G0W0@r2SCAN (with r2SCAN's spin-orbit coupling added) predicts that AgGaTeSe (No. 9) has a calculated excess of the least direct gap over the band gap by G0W0 with spin-orbit coupling of 0.00 eV.